rock-salt cadmium monosulfide (space group Fm3̄m, #225), (0 0 1) slab, 8.1 Å film | vdW-DF2 | E_vac − EF: 5.35 eV; vs experiment: CdS (P63mc): work function 5.01 eV
TiMoC (space group P3m1, #156), neutral native Mo interstitial (Moᵢ), 27-atom cell | DFT-PBE | DOS within ~0.4 eV of EF: 0.470 states/eV per atom
ordered Ge₀.₄Si₀.₆ (space group C2/m, #12), (1 0 0) slab, 9.8 Å film, hydrogen-capped | SevenNet-0 (machine-learned potential) | γ (relative to bulk and molecular H₂): 0.130 J m-2
zircon-type lutetium vanadate (space group I4₁/amd, #141), (1 1 0) slab, 9.9 Å film | DFT-HSE06 | valence band maximum below the vacuum level: 8.77 eV